Simulation summary

* Cs2CdGeSO3 in P1: DFT-PBEsol energy of mixing from Cs2CdGeO4 and Cs2CdGeS4 in the I-4 structure 7.691 meV/atom
* Cs2CdGeS3O in P1: DFT-HSE06 (remark: doubtful: the cell and its end members may not have kept one structure) energy of mixing from Cs2CdGeO4 and Cs2CdGeS4 in the I-4 structure 5.361 meV/atom